Calculated properties

crystal  symmetry  system  functional  remark  result
gaseous InBr2(OMe2)  -  name: dibromo(dimethyl ether)indium  ωB97M-V//ωB97X-D3(BJ)  not checked against measurements  adiabatic ionization energy (AIE) 6.74 eV
the reaction Al(N(CH3)2)F* → AlF* + N(CH3)2* on Al/Co-terminated CoAl(110)  -  -  harmonic transition-state theory on RPBE//rev-vdW-DF2  -  log₁₀ of the forward rate constant kf (s⁻¹) at 200 °C 5.1; log₁₀ of the forward rate constant kf (s⁻¹) at 300 °C 6.4; log₁₀ of the forward rate constant kf (s⁻¹) at 400 °C 7.2; log10 of the reverse rate constant in s⁻¹ at 300 °C, per site at unit coverages 9.5
Zr at the Σ5 (310)[001] symmetric tilt grain boundary in fcc Cu  -  one solute atom per 0.81 nm²  r²SCAN  only its sign was checked against measurements  Rice-Wang ΔW_sep per solute, most favorable free-surface site on either side of the fracture (< 0 embrittling) 1.12 eV; change in ideal work of separation per area, solute in its most stable free-surface site on either side 0.22 J m-2
underdense amorphous InGaZnO₄ of density 5.24 g/cm³  -  O atom (bonded to 2 Ga and 1 Zn; to 3 Ga and 1 Zn without the defect; 2.76 Å from the defect) at interstitial H (charge -1; as H on metal; nearest metals Ga at 1.6 Å, In at 2.7 Å, Ga at 2.7 Å, Ga at 2.9 Å and Zn at 2.9 Å)  r²SCAN  such values missed their lab check; a learned potential made the glass; usually not the lowest form at this charge; the sign means little, as η is near 1  C_Q(¹⁷O) -3.48 MHz; η (EFG) 0.98
NbP  I4₁md, no. 109  freestanding nanowire (growth direction [110], diameter 0.66 nm), 10 atoms per repeat, as Nb5P5, 300 K, current along the wire  r²SCAN  not checked against measurements; partly reconstructed from the ideal cut  ballistic conductance Gb 3.50 G₀; specific ballistic conductance Gb/A 0.798 ×10¹⁵ S/m²; area-normalized ballistic conductance relative to bulk 12.1; fraction of bulk conductivity at the same constant scattering time 13.4
α-cristobalite SiO₂(101) with single silanols (one OH per surface Si) at 4.9 per nm²  -  reaction O-H* + BCl3 → O-BCl2* + HCl (first ligand exchange), 1.63 nm² cell  transition-state theory on ωB97M-V//r2SCAN+rVV10 with a CCSD(T) cluster correction  r2SCAN+rVV10 missed its lab check on barriers; a lower path may exist; other bonds change too  common logarithm of the barrier-crossing frequency per free site, in s⁻¹, from the gas at 1 Torr and 100 °C 3.0; common logarithm of the barrier-crossing frequency per free site, in s⁻¹, from the gas at 1 Torr and 200 °C 2.4; common logarithm of the barrier-crossing frequency per free site, in s⁻¹, from the gas at 1 Torr and 300 °C 2.1; common logarithm of the barrier-crossing frequency per free site, in s⁻¹, from the gas at 1 Torr and 400 °C 1.8
cyclo[CH₂CH₂CH₂CH₂CH₂CH₂]/RuAl(100) adsorption system (Al-terminated surface)  -  -  rev-vdW-DF2  this method missed its lab check  adsorbate binding energy (negative = attractive) -0.43 eV; formation energy relative to CH₄(g) and H₂(g) 3.39 eV
SiBr₂I₂* → SiBrI₂* + Br* on the Si-terminated C54-TiSi₂(111) surface  -  -  rev-vdW-DF2  not checked against measurements  reaction energy with each species adsorbed separately -1.11 eV
non-crystalline Al₂O₃ layer over a non-crystalline InGaZnO₄ underlayer  -  In atom (bonded to 4 O at 2.06 to 2.12 Å; 2.5 Å from the defect's centre; 0.4 Å into the amorphous Al2O3 from the interface) at an O vacancy (charge +2; 2.0 Å into the amorphous Al2O3 from the interface) in a stack  HSE  one small model of the interface; includes a wider rearrangement of the stack  ground-state intrinsic atomic orbital (IAO) charge on the indium atom 1.31 e
Si₃₂P₄O₇₄ model of phosphosilicate glass with one phosphorus atom per eight silicon atoms  -  one Ar atom, at one cell's bottleneck, in a ring of 7 Si, 2 P and 9 O atoms, centred 1.83 Å from the nearest atom of the undisturbed glass, closest contact Ar to O 2.58 Å  r2SCAN+rVV10  the glass is a bond-switching model  hop distance over the barrier 4.0 Å; net displacement of the most displaced host atom in the barrier-crossing event 0.7 Å; single-hop migration barrier from the shallower site (coarser settings) 0.24 eV; saddle-point energy of that single hop relative to its lower-energy endpoint (lower-precision settings) 1.13 eV
bare cubic TaN(100), distorted  -  C atom (bonded to 3 H and Si; one of 3 alike) of intact adsorbed SiMe3Cl, coverage 0.65 per nm²  r2SCAN on r2SCAN+rVV10 geometries  the thin slab distorts; the surface is metastable, as it has a lower form; at best metastable, as a reacted form is lower  C Bader charge (ground state) -0.76 e; spread of the C 1s initial-state shifts across like atoms (highest minus lowest) 0.16 eV
BPSG with an atomic ratio B:P:Si = 3:2:14 (modeled as Si₂₈B₆P₄O₇₅)  -  one NH3 molecule, at one cell's bottleneck, in a ring of 8 Si, 3 B, 1 P and 12 O atoms, centred 2.08 Å from the nearest atom of the undisturbed glass, closest contact H to O 1.91 Å  PBE0-D3(BJ) on r2SCAN+rVV10 geometries  not checked against measurements; the glass is a bond-switching model; a lower path may be missing  energy barrier for permeation from the gas phase to the highest saddle point on the most favourable path through the glass 0.65 eV